Computed values

## wurtzite GaN (P63mc), Sc on Ga's site next to interstitial N, charge 0, spin 1/2, about C1 symmetry, nucleus: Ga with 4 N at 1.92 to 1.94 Å, 2.75 Å from the atom with the most spin
DD-PBE0 on HSE06 geometries results
C<sub>Q</sub>(⁶⁹Ga): 19.9 MHz
N↑ − N↓ in the atom's Voronoi cell: 0.029 electrons

## amorphous In-Ga-Zn oxide (In:Ga:Zn = 10:1:1), O atom (bonded to 3 In and 1 Zn; 2.95 Å from the defect) at an O vacancy with one H 3.3 Å away (charge -1; as H on metal; the missing O was bonded to 2 Ga and 1 Zn; the metals nearest to the vacant site are Ga at 1.6 Å, In at 2.0 Å, Ga at 2.2 Å, Zn at 3.3 Å and In at 3.7 Å)
LAK on r²SCAN geometries results
remark: such values missed their lab check; a learned potential made the glass; it may ionize in a larger cell; metals trap two of the electrons, and in HSE06 such forms are almost never as stable as charge +1; includes a lasting rearrangement of the glass
nuclear quadrupole coupling constant C_Q of ¹⁷O: -1.30 MHz

## the reaction PO* → O* + P* on Pt(111)
rev-vdW-DF2 results
remark: not checked against measurements
reaction energy E<sub>rxn</sub>, non-interacting separate adsorbates: 1.03 eV

## activated complex through which SiH<sub>2</sub>ClCH<sub>3</sub> and SiH<sub>4</sub> exchange ligands in the gas phase to form SiH<sub>3</sub>Cl and SiH<sub>3</sub>CH<sub>3</sub>, via the spin-singlet route
ωB97X-D3(BJ) results
magnitude of the imaginary wavenumber: 371 cm-1
bond length d_Si–Si of the additional intermolecular bond between the reactants: 2.60 Å
Si-Si Mayer index, additional bond between the reaction partners: 0.35
Hirshfeld fragment charge (first reactant): 0.02 e